Crystal & Space group & Theory & Lowest q = 0 optical phonon frequency ν_opt (minus sign if imaginary) [cm^-1] \\
\hline
Mg2Pd & #225 & DFT (r2SCAN) & 193.1 \\
Ti6ZnSn & #123 & DFT-PBEsol & 114.3 \\
LiTaO2 & P63/mmc & SevenNet-0+D3(BJ) (machine-learned potential) & 41.20 \\
SrCuSn2Ge & I4mm & DFT-PBEsol & 76.82 \\